Calculated properties

compound  symmetry  system  method  remark  substitution energy [eV]
CaAgP  P-62m  Cd at the Ag position, site fraction 1/9  PBEsol  -  0.87
InGaS2  P63mc  Pb substituting for In, 1 in 8  PET-OMat-S+D3(BJ) (machine-learned potential)  -  1.23
AlCu  R-3m  Cd at the Al position, site fraction 1/16  PBEsol  -  0.78
MoVS4  P-6m2  Sb substituting for V, 1 in 4  LDA  doubtful: it includes the strain energy of another functional's geometry  5.09
W4S5Te3  P3m1  Mo substituting for W (site 4 of 4), 1 in 12  PBE  doubtful: it includes the strain energy of another functional's geometry  -0.17
ZnCo2S4  I4_1/amd  Li at the Zn position, site fraction 1/4  PBEsol  -  -0.30
NbSiC2  P6_3mc  N at the C position (next to 3 Nb and 1 Si), site fraction 1/16  PET-OMAD-S (machine-learned potential)  -  -2.20
yttrium disilicide  P6/mmm  In at the Si position, site fraction 1/16  PET-MAD-S 1.6 (machine-learned potential)  -  0.67
TiTaO4  Cmmm  Sb at the Ta position, 1-in-4 doping, with -1% equibiaxial strain parallel to (100), a {110} plane of the underlying tetragonal lattice  WC  doubtful: it includes the strain energy of another functional's geometry  5.04
schafarzikite-type zinc antimonite  -  Mn at the Zn position, site fraction 1/4  PBE  -  0.03
TiNbRu4Al2  P4/mmm  Zn substituting for Al (site 1 of 2), 1 in 8  PBEsol  -  1.74
GeSi3O8  C2/m  F substituting for O (site 1 of 3), 1 in 24  LDA  doubtful: it includes the strain energy of another functional's geometry  2.96
SiGe  Imm2  Bi substituting for Ge, 1 in 16  r2SCAN  doubtful: it includes the strain energy of another functional's geometry  1.40
CoPtNi  P3m1  Ir at the Pt position, site fraction 1/9  SevenNet-0 (machine-learned potential)  -  0.01
MgCdTe2  P-4m2  Bi at the Te position, site fraction 1/16  SevenNet-0 (machine-learned potential)  -  1.35
AlB2P3  P3m1  Si at the Al position, site fraction 1/4  PBE+D3  doubtful: it includes the strain energy of another functional's geometry  0.50